First-principles data

Compound	Space group	Theory	Result
monoclinic Mg3RuO5	C2/c	r2SCAN	energy of formation -2.28 eV per atom
SiOF2	Pnma	r2SCAN+rVV10	density 2.68 g/cm³; cohesive energy 5.65 eV/atom
trigonal Cs2SrCdI6	P-3m1	HSE06	calculated least direct gap 3.25 eV
monoclinic Ca2SbN3	C2/m	r2SCAN	net moment 0.00 μB per atom